DFT results

Compound  Space group  System  Theory  Volume [Å³/atom]
Zn<sub>2</sub>SnGeO<sub>6</sub>  R3, No. 146  biaxially strained by +3% in the (0001) plane  DFT (PBE)  11.2
ordered InSe<sub>0.5</sub>S<sub>0.5</sub>  P3m1, No. 156  -  DFT-LDA  26.6
Ba2TiSnO6  Fm-3m  at 8 GPa  DFT (PBE)  13.2
HfZr<sub>2</sub>VN<sub>4</sub>  P4mm, No. 99  biaxially strained by -1% in the (001) plane  DFT (PBE)  11.2